Calculated properties

| compound | symmetry | case | theory | remark | result |
|---|---|---|---|---|---|
| RuNi₆Zn | P4/mmm, tetragonal | neutral missing Ru atom, 32-site supercell | DFT-PBEsol | - | density of states within about 0.4 eV of the Fermi level 1.376 states/eV per atom; spin polarisation near the Fermi level -9.96 %; net spin moment of the cell 5.759 μB; largest spin moment on one atom 0.362 μB |
| stannite Cu₂CdSnS₄ | - | Hg substituting for Cd, 1/4 substitution | PBEsol+D3(BJ) | - | calculated gap between filled and empty levels 0.019 eV |
| MgSiO₃ ilmenite | - | Re substituting for Mg, 1/14 substitution | hybrid DFT (HSE06) | doubtful: differences from other cells or methods may come from unequal k-meshes, smearings or other settings | largest spin moment on one atom 0.609 μB |
| Ti₈Ta₂Rh | P1̄, triclinic | Nb substituting for Ti (next to 1 Rh, 1 Ta and 9 Ti), 1/24 substitution | hybrid DFT (HSE06) | - | substitution energy 0.2 eV |
| Ni₅Al₃ | Cmmm, orthorhombic | Zn substituting for Ni (next to 4 Al and 8 Ni), 1/20 substitution | DFT-PBEsol | - | density of states within about 0.4 eV of the Fermi level 0.480 states/eV per atom |
| La₃Pd₂CuAl₃ | P31m, trigonal | Gd substituting for La, 1/9 substitution | DFT-PBEsol | - | lattice constant a 7.204 Å; lattice constant c 4.167 Å; mean distance from the doped site to its 11 nearest neighbours 3.142 Å; change in volume per atom -0.938 % |
| NaLi₃Po₄Se₄S₄ | C222, orthorhombic | - | PET-MAD-S 1.6 (machine-learned potential) | - | volume 24 Å³ per atom |
| VTe₄ | P4/nbm, tetragonal | isolated sheet, 1L | r2SCAN+D3(BJ) | - | work function 5.1 eV |
| La₄Ge₂As | I4̄2d, tetragonal | Ga substituting for Ge, 1/8 substitution | hybrid DFT (HSE06) | - | density of states within about 0.4 eV of the Fermi level 0.598 states/eV per atom |
| Sc6Zr2Ag | P-62m | (10-10) surface, 7.3 Å film | DFT (r2SCAN) | - | density of states within about 0.2 eV of the Fermi level 1.500 states/eV per atom |
| ZnO | P3m1, trigonal | neutral missing O atom (site 2 of 5), 30-atom simulation cell, O-rich chemical potentials | r2SCAN+D3(BJ) | - | defect formation energy 4.2 eV |
| Zr5MoRh4 | P4/mmm | (101) surface, 12.9 Å film | hybrid DFT (HSE06) | - | density of states within about 0.2 eV of the Fermi level 0.605 states/eV per atom |
| PdAuCu₃ | C2/c, monoclinic | - | DFT (r2SCAN) | - | lattice constant a 4.484 Å; lattice constant b 13.75 Å; lattice constant c 4.488 Å; density 12.20 g/cm³; mean distance to the nearest neighbour 2.609 Å; β of the conventional cell 103.5 ° |
| Al5InGa2Te2Se6 | Pm | - | rev-vdW-DF2 | - | volume 27 Å³ per atom |
| HfZrCTe | P-3m1 | - | DFT-PBEsol | - | density of states within about 0.4 eV of the Fermi level 0.253 states/eV per atom |
| Ca₂La₂Ru | P4/mmm, tetragonal | neutral C interstitial defect, 30-atom supercell, elemental reference states | SOGGA | doubtful: it includes the strain energy of another functional's geometry | defect formation energy 0.0 eV |
| WMoS2Te2 | P2/m | sheet, 1 layer | HISS | - | calculated smallest direct gap 2.053 eV |
| NpRh₂Ge₂ | I4/mmm, tetragonal | (100) slab, 6.1 Å thick film | DFT (r2SCAN) | doubtful: the cell isn't fully relaxed | surface energy 1.8 J/m² |
| RhPdZnGa | P4mm, tetragonal | - | DFT (r2SCAN) | - | lattice constant a 3.040 Å; lattice constant c 5.952 Å; density 10.40 g/cm³; mean distance to the nearest neighbour 2.594 Å; shortest distance between two atoms 2.558 Å |
| LaTaO₄ | I4₁/a, tetragonal | (101) slab, 14.6 Å thick film | vdW-DF-C09 | - | calculated band gap 4.3 eV |
| LaCo₂SiP | I4mm, tetragonal | (100) slab, 3.9 Å thick film | PBEsol+DMFT | - | largest lasting moment of a d shell in the paramagnet 0.204 μB; largest instantaneous moment of a d shell 1.386 μB; mass enhancement of the quasiparticles 1.363 |
| MgAlGaSnAs₄ | I4̄, tetragonal | - | SevenNet-l3i5+D3(BJ) (machine-learned potential) | - | volume 25 Å³ per atom |
| ZrAu₂Ga | Fm3̄m, cubic | (110) slab, 7.0 Å thick film | r2SCAN+SOC | - | surface energy 1.2 J/m² |
| Fe₂Pt₅Ni₃ | P4/mmm, tetragonal | - | PET-OMat-S (machine-learned potential) | - | elastic constant C44 104.5 GPa; Poisson's ratio (Hill average) 0.273; longitudinal speed of sound in a polycrystal 4.181 km/s; transverse speed of sound in a polycrystal 2.337 km/s; elastic Debye temperature 324.6 K |